optB88-vdW//r2SCAN+rVV10 gives the reaction MoOF4 → MoOF3* + F* at a full inhibitor layer of acetic acid (bound by AcOH + OH* → C2H3O2* + H2O; 3.4 per nm²) on amorphous SiO2 with 4.1 OH per nm² (1.45 nm² cell) (remark: not checked against measurements; one patch of a glass that a learned potential made; the slab has a lower form) a transition-state energy (relative to the separated reactants) of 0.53 eV, an activation barrier (from the adsorbed state) of 1.61 eV, a shift of the transition-state energy by the inhibitor (inhibited less uninhibited surface, each at its best site) of 0.76 eV and a reaction energy (from the separated reactants to the adsorbed products) of 0.39 eV.